Simulation summary

Q: What does SevenNet-l3i5 (machine-learned potential) give for Nb substituting for Zr in Sr2ZrTiO6 (I4/m) (1 in 4)?
A: The substitutional energy is 2.0 eV.

Task: estimate the PET-OMat-S (machine-learned potential) result for a neutral sulfur monovacancy in tetragonal AlPS₄ (I-4) (30-atom supercell, referenced to the pure elements).
Answer: defect formation energy 1.6 eV

Task: estimate the optB88-vdW result for the monoclinic In₃GaAs₂Sb₂ (010) surface (Cm) (8.8 Å thin film).
Answer: VBM depth below vacuum 4.8 eV

Task: estimate the GLLB-SC result for monoclinic Cd₃HgMgSe₅ (Cm).
Answer: electron effective mass 0.10 m_e

Task: estimate the PBEsol+D3(BJ) result for monoclinic As₂Se₃ (P2₁/c).
Answer: calculated minimum direct energy gap 0.998 eV
When As2Se3 (phase not stated) is measured, the smallest direct gap is 2.2 eV (single crystal, optical absorption and photoconduction).

Task: estimate the DFT (PBE) result for rhombohedral Al₂AsSb (R3m).
Answer: hole eff. mass (directional harmonic avg.) 0.182 m_e, Hill shear modulus 33.24 GPa, E_Hill 83.38 GPa, elastic modulus C11 105.4 GPa and elastic modulus C12 33.60 GPa

Q: What does DFT (LDA) give for a (010) film of NiGe (about 10 Å thick)?
A: The vacuum work function is 4.9 eV.

Task: estimate the DFT (PBE) result for a sulfur-on-selenium substitution in orthorhombic CuSe₂ (Pnnm) (12.5% S-doped).
Answer: unit-cell edge length a 5.006 angstrom, cell parameter along the b axis 6.202 angstrom, cell parameter along the c axis 3.795 angstrom, ⟨d⟩ from the doped site to its 4 NNs 2.420 angstrom and lattice volume change on a per-atom basis -1.956 %

Task: estimate the DFT (PBEsol) result for the α-MoGe₂ (100) surface (6.3 Å thin film).
Answer: mean density of states in a window of roughly ±0.2 eV centred on E_F 0.650 states/eV per atom

Q: What does DFT (LDA) give for an ultrathin sheet of rhombohedral NiClI (R3m) (3-layer stack)?
A: The largest single-site spin moment (m_max) is 1.177 μ_B.

Task: estimate the DFT (LDA) result for a selenium-on-antimony substitution (site 2 of 3) in trigonal InGa₅As₃Sb₃ (P3m1) (site fraction 1/9).
Answer: unit-cell edge length a 4.155 angstrom, cell parameter along the c axis 20.58 angstrom, ⟨d⟩ from the doped site to its 4 NNs 2.547 angstrom and lattice volume change on a per-atom basis -0.473 %

Q: What does rSCAN give for a carbon-on-nitrogen substitution (next to 4 Si) in rhombohedral GeSi₅N₈ (R-3m) (12.5% C-doped)?
A: The total spin moment m_s of the cell is 0.994 μ_B and the largest single-site spin moment (m_max) is 0.342 μ_B.

Q: What does MACE-MPA-0 (machine-learned potential) give for monoclinic LaYTa₂O₈ (C2)?
A: The volume is 13 Å3/atom.

Task: estimate the DFT (PBEsol) result for a neutral silicon-on-sulfur antisite in orthorhombic ZrSiS (Cmme) ((110)-oriented, in-plane biaxial strain of +1.6%, supercell size 24 atoms).
Answer: avg. 1NN radial relaxation around the defect (+ outward, − inward) 0.014 angstrom and maximum change in position of a host atom 0.062 angstrom

Task: estimate the DFT (PBE) result for a copper-on-zinc substitution in a sheet of MgMnZn₂Cl₈ (site fraction 1/6).
Answer: unit-cell edge length a 7.324 angstrom, cell parameter along the b axis 12.55 angstrom, separation of the outermost nuclei along the surface normal 3.060 angstrom, ⟨d⟩ from the doped site to its 6 NNs 2.520 angstrom and relative variation of the area per atom -0.188 %

Q: What does PET-OMAD-S (machine-learned potential) give for hexagonal TaGe₂ (P6₂22)?
A: The enthalpy of formation is -0.3 eV atom⁻¹.

Q: What does r2SCAN+D3(BJ) give for an ultrathin sheet of monoclinic Sb₄SSeTe₄ (C2/m) (1-layer)?
A: The EA is 4.1 eV.

Task: estimate the SevenNet-l3i5 (machine-learned potential) result for a neutral cobalt-on-silicon antisite (10-fold site) in rhombohedral CoNiSi₄ (R-3m) (24-atom supercell, referenced to the pure elements).
Answer: defect formation energy 0.5 eV

Q: What does DFT (PBE) give for the Ag (001) surface (6.2 Å thin film)?
A: The vacuum work function is 4.3 eV.
As measured, it has a work function of 4.64 eV (fcc, single crystal, (001) face).

Task: estimate the HSE06@PBE result for an ultrathin sheet of In₅AlTe₆ (remark: doubtful).
Answer: EA 3.5 eV

Q: What does DFT (PBEsol) give for the (10-10) surface of TiNbC2 (R-3m) (3.6 Å film)?
A: The vacuum work function is 3.7 eV.

Q: What does DFT (PBE) give for the (111) surface of diamond cubic Si (Fd-3m) (12.6 Å film, hydrogen-capped)?
A: The VBM depth below vacuum is 4.8 eV.

Task: estimate the r2SCAN+rVV10 result for Sb substituting for W in NbWSe4 (P-6m2) (1 in 4) (remark: doubtful: the cells may differ in a second way, such as a distortion that only some of them made, so their differences needn't come from the stated change).
Answer: mean density of states in a window of roughly ±0.4 eV centred on E_F 0.465 states/eV per atom

Q: What does DFT (r2SCAN) give for a neutral thallium monovacancy in orthorhombic AgTlTe (Pnma) (24-atom simulation cell)?
A: The avg. 1NN radial relaxation around the defect (+ outward, − inward) is -0.048 angstrom and the maximum change in position of a host atom is 0.204 angstrom.